Calculated properties

When Sr2RuZn6 (#164) is calculated with r2SCAN, the energy width ΔE of the hyperbolic window is 0.00 eV and the interband ε2 averaged over 800–2500 nm is 45.

When FeCo2 (#63) is calculated with r2SCAN, the energy width ΔE of the hyperbolic window is 0.00 eV and the interband ε2 averaged over 800–2500 nm is 18.

We ran r2SCAN on La2Al (#62) and found that its energy width ΔE of the hyperbolic window is 0.00 eV and its interband ε2 averaged over 800–2500 nm is 45.

We ran r2SCAN on Pd2PtGe (#69) and found that its energy width ΔE of the hyperbolic window is 0.00 eV and its interband ε2 averaged over 800–2500 nm is 45.